We ran RPBE-D3//r2SCAN+rVV10 on CH2 adsorbed on α-cristobalite SiO2(101) with 4.9 single silanols per nm² (coverage 0.61 per nm², intact) (remark: the same calculation in r2SCAN+rVV10 missed its lab check; at best metastable, as a reacted form is lower in r2SCAN+rVV10) and found that its adsorption energy (negative if bound) is -0.63 eV.